Calculated properties

- La2Ni5Sc3 (P4/nmm, tetragonal): r²SCAN energy of formation -0.3 eV per atom
- CoN5Ti2Y2 (Immm, orthorhombic): r²SCAN calculated band gap 0.0 eV